Within r2SCAN+rVV10, Ga2TeSe4 (space group I4/m) is found to have a highest phonon frequency ω_max of 296 cm-1, an average phonon frequency of 147 cm-1, a Θ_D from the first moment of the phonon DOS of 282 K, a maximum phonon gap width Δω_max of 14 cm-1, a zero-point energy of 27.3 meV/atom and a specific heat capacity at constant volume c_V (T = 298 K) of 0.285 J g⁻¹ K⁻¹.
Within r2SCAN+U, orthorhombic CrVO4 (space group Cmcm) is found to have a highest phonon frequency ω_max of 1002 cm-1, a highest zone-centre LO frequency of 998 cm-1, an average phonon frequency of 432 cm-1, a Θ_D from the first moment of the phonon DOS of 828 K, a maximum phonon gap width Δω_max of 111 cm-1 and a zero-point energy of 80.3 meV/atom.